Calculated properties

Compound & Space group & System & measured & Functional & Result \\
\hline
TiHfSSe3 & P3m1 & - & - & r2SCAN+rVV10 & volume 23.0 Å^3/atom \\
Ag2Al2S3O & Pc & - & - & r2SCAN & electron effective mass m* 0.27 m0 \\
HfZrS3Se & Pm & - & - & rVV10 & formation energy from the elements -1.60 eV atom⁻¹ \\
RaSrS2 & R-3m & - & - & DD-r2SCANH & theoretical bandgap energy 4.09 eV \\
RbKTl2Au4Te4 & C2/m & - & - & HSE03 & theoretical bandgap energy 0.00 eV \\
LiY2C3O9F & P-6m2 & - & - & r2SCAN & hole effective mass m_h* harmonically averaged over directions 1.719 m0; highest phonon frequency at q = 0 for the cell used in the calculation 1526 cm⁻¹ \\
Fr3Cs2HBr4 & C2/m & - & - & AM05 & electron effective mass m* 0.61 m0 \\
Sc3InO6 & P-3m1 & - & - & PBEsol & total (electronic + ionic) dielectric constant 25.3 \\
Sn3Si2 & I41/amd & - & - & optB88-vdW & lowest optical-branch frequency at the BZ center (negative for an imaginary mode) 37.34 cm⁻¹ \\
Hf2Ti2C3 & I4/mmm & - & - & AM05 & density of states within about 0.2 eV of the Fermi energy 0.445 states/eV per atom \\
NbIrCoAl & F-43m & - & - & optB86b-vdW+SOC & theoretical bandgap energy 0.00 eV \\
Pb3Zn2Te5 & I-4m2 & - & - & B1WC & theoretical bandgap energy 0.98 eV \\
LaPtGaN & P4/nmm & - & - & LDA & formation energy from the elements -1.16 eV atom⁻¹ \\
NbZn2Si & P4/mmm & - & - & PBEsol & density of states within about 0.2 eV of the Fermi energy 0.498 states/eV per atom; Fermi velocity averaged over the Fermi surface 5.297 10⁵ m/s; G_Hill 64.26 GPa; aggregate Young's modulus Y (VRH) 168.1 GPa; single-crystal elastic constant C11 225.0 GPa; single-crystal elastic constant C12 105.6 GPa \\
NbTiSi & I4/mmm & fixed HfTiSi cell & - & PBEsol & density of states within about 0.2 eV of the Fermi energy 0.735 states/eV per atom \\
Ba2GeSe4 & Ama2 & - & - & PBEsol & electron effective mass m* 0.45 m0 \\
Ca2Co3Au & R-3m & biaxial ε_∥ = +2%, (10-10) plane & - & r2SCAN & lowest optical-branch frequency at the BZ center (negative for an imaginary mode) 101.9 cm⁻¹ \\
TaNb3Sn2 & Amm2 & - & - & PBEsol & bulk modulus B_0 169 GPa \\
Sb2S3 & P21/c & biaxial ε_∥ = -0.8%, (010) plane & unstrained Sb2S3 (Pnma): density = 4610 kg/m³ & r2SCAN+D3(BJ) & cell parameter a 4.218 Å; length of lattice vector b 9.862 Å; length of lattice vector c 13.05 Å; mass density 4.378 g/cm³; mean nearest-neighbor separation 2.464 Å; shortest Sb–neighbor distance in the first coordination shell 2.433 Å \\
Ba2MgInAu4Zn4 & C2/m & - & - & r2SCAN & mass density 8.884 g/cm³; mean nearest-neighbor separation 2.812 Å; cell parameter a 17.30 Å; length of lattice vector b 4.523 Å; length of lattice vector c 7.834 Å; conventional unit-cell parameter β 116.8 deg \\
NbS & Cm & - & - & HSE06 & density of states within about 0.2 eV of the Fermi energy 0.129 states/eV per atom \\
BaAgZn2Ga & Imm2 & under 4 GPa pressure & - & r2SCAN & lowest optical-branch frequency at the BZ center (negative for an imaginary mode) 42.77 cm⁻¹ \\
wurtzite SiGe & - & biaxial ε_∥ = -1.2%, (0001) plane & - & r2SCAN & out-of-plane strain normal to (0001) 0.323 % \\
ScGa2AlN4 & P3m1 & biaxial ε_∥ = -1.5%, (0001) plane & - & PBEsol on HSE06 bands + SOC & directionally averaged electron mobility at room temperature 88.74 cm²/(V s); electron mobility at room temperature averaged over directions in the strained plane 110.8 cm²/(V s); electron drift mobility at room temperature, perpendicular to the strain plane 44.57 cm²/(V s); 300 K hole mobility μ_p, avg. over crystal directions 30.25 cm²/(V s); mean mobility of holes parallel to the strained plane at room temperature 45.35 cm²/(V s); 300 K hole mobility in the direction normal to the strained plane 0.061 cm²/(V s) \\